Computed values

| Crystal | Space group | Functional | B0 [GPa] |
|---|---|---|---|
| Zr₃Ti₃CoSeS | #174 | MACE-MPA-0 (machine-learned potential) | 145 |
| Ti₂ZnAl₃ | #194 | PET-OMAD-S (machine-learned potential) | 112 |
| HfMn₄P₂ | #136 | PET-OMat-S (machine-learned potential) | 190 |
| Hf2TiNbN4 | I-4m2 | GGA-PBEsol | 295 |
| CsUHfTe5 | Pmma | PET-OMat-S (machine-learned potential) | 15 |
| RaI₄ | #2 | PET-MAD-S 1.6 (machine-learned potential) | 13 |
| Ga₂AlNAs₂ | #156 | HSE06 hybrid DFT | 88 |
| ScCr₂Te₄ | #12 | SevenNet-0 (machine-learned potential) | 39 |
| SnSO₅ | #15 | GGA-PBEsol | 61 |
| ScMoB₂ | #38 | GGA-PBEsol | 211 |
| Ca₃PbGe₂O₈ | #5 | HSE06 hybrid DFT | 92 |
| copper aluminium ditelluride (CuAlTe₂) | #122 | HSE06 hybrid DFT | 54 |